Computed values

[MACE-MPA-0 (machine-learned potential)] Sr2PtCu (R3m): G_Hill = 11.05 GPa, E_VRH = 28.36 GPa, C11 = 57.17 GPa, C12 = 27.82 GPa, C13 = 7.07 GPa, C33 = 24.90 GPa
[PBEsol+SOC] strontium platinum gallium germanide (Sr2Pt2GaGe) (P4mm): N(E) within ~0.2 eV of EF = 0.680 states/eV per atom
[r2SCAN meta-GGA] barium cadmium phosphide (BaCd2P2) (P-3m1): volume per atom = 26 Å^3/atom
[PET-OMat-S (machine-learned potential)] hafnium tantalum nitride (HfTa2N) (P4/nmm), at a pressure of 6 GPa (remark: without LO-TO splitting): highest-frequency Γ mode without LO–TO splitting = 568 cm⁻¹
[DFT (PBEsol)] MgCdHg2Se4 (Pm) (remark: without LO-TO splitting): highest-frequency Γ mode without LO–TO splitting = 273 cm⁻¹
[GFN1-xTB (tight binding)] niobium titanium carbide (NbTi5C6) (P-3m1), +3% [0001] uniaxial strain: energy relative to the unstrained structure = 8.784 meV per atom, applied uniaxial stress (σ > 0 for tension) = 10.04 GPa
[PET-OMAD-S (machine-learned potential)] scandium silver sulfide (ScAgS2) (C2): formation enthalpy = -1.3 eV per atom
[DFT-LDA] lead mercury sulfide (PbHgS2) (Pmc2_1) (remark: doubtful: it includes the strain energy of another functional's geometry): formation enthalpy = -0.3 eV per atom
[DFT (PBEsol)] GeNbSi2C3Sn (Cm), lattice parameters set to GePbSi2C3Sn values: N(E) within ~0.2 eV of EF = 0.478 states/eV per atom
[HISS] InGa3AsSb3 (P3m1), lattice parameters set to InGa3PSb3 values: theoretical band gap = 0.0 eV
[DFT (PBEsol)] WTi2Ru5 (Fmm2): N(E) within ~0.2 eV of EF = 1.019 states/eV per atom
[MS-B86bl] 2H delafossite CuAlO2, -1.5% [1-100] uniaxial strain: theoretical band gap = 1.9 eV